ZrV in Pm-3m, no. 221 by r2SCAN meta-GGA (remark: doubtful: it includes the strain energy of another functional's geometry) → ΔE_mix vs. Im-3m V and Im-3m Zr -7.503 meV per atom